Within r²SCAN, Fe$_2$Ni$_5$Pt$_4$ [C2/m, monoclinic] is found to have a DOS at the Fermi level of 0.83 per eV per atom.